First-principles data

Formula; Symmetry; Theory; Remark; Magnetic moment [μB/atom]
MgRuO4; I4_1md; r2SCAN meta-GGA; the magnetic order is undecided; 0.33
Nb3Ga; P4_2/n; r2SCAN meta-GGA; -; 0.00
BaMn2O4; P2_1/c; r2SCAN+rVV10; -; 0.00
HgCdTeS; R3m; r2SCAN+rVV10; -; 0.00
RbCu3O2; P-3m1; r2SCAN meta-GGA; -; 0.00
Sr12Lu23SbO48; Cm; r2SCAN meta-GGA; -; 0.00
Cu7Ge; Fm-3m; DFT-LDA; -; 0.00
Cu3POSe3; Cm; r2SCAN meta-GGA; -; 0.00
Ni2In-type Zr2Al; -; DFT (PBEsol); -; 0.00
Sc2CuSe; Cmcm; r2SCAN+rVV10; -; 0.00
ZnIn17Al18P36; Pm; r2SCANh; -; 0.00
CsNdS2; P6_3/mmc; r2SCAN+rVV10; 4f moments left out; 0.00
Sn7Ge16RuO48; P1; r2SCAN meta-GGA; the magnetic order is undecided; 0.03
YBiTe3; R3m; r2SCAN+rVV10; -; 0.00
LiAg7Ge4Se4S8; P1; r2SCANh; -; 0.00
mullite-type Bi2Fe4O9; -; r2SCAN+rVV10; -; 0.00
Be8Cd7PbGe16P32; I-4; HSEsol; -; 0.00
Y6RhAg5; Cmmm; r2SCAN meta-GGA; -; 0.00
Zr2Ni12P7; P-6; r2SCAN meta-GGA; -; 0.00
AgC2N3 (silver dicyanamide); P3_121; r2SCAN+rVV10; -; 0.00
Ir3Ge4; C2/m; r2SCAN meta-GGA; -; 0.00
SiAs4Se8; C2; HSE06+D3; -; 0.00
LiGe2N3; Cmc2_1; r2SCAN+rVV10; -; 0.00
Y(TeO3)F; P2_1/m; r2SCAN meta-GGA; -; 0.00